Simulation summary

Au(100)/orthorhombic BaTiO₃(100)
functional: r2SCAN+rVV10
shortest interfacial contact distance: 2.52 Å
interfacial dipole shift: 0.849 eV

Ag(110)/In₄Sn₃O₁₂(001)
functional: r2SCAN+rVV10
shortest interfacial contact distance: 2.23 Å
interfacial dipole shift: -0.894 eV